DFT results

When AgAl (P3m1) is calculated with DFT-PBE, the unit cell dimension a is 2.972 Å, the c lattice constant is 17.79 Å, the mass per unit volume is 6.582 g cm⁻³ and the nearest-neighbor distance averaged over all atoms is 2.773 Å. When AlF3 (aluminium trifluoride) (Pm-3m) (+2% biaxial strain in the (001) plane) is calculated with DFT-r2SCAN, the strain energy per atom is 8.847 meV per atom and the average in-plane stress (tensile positive) is 6.565 GPa.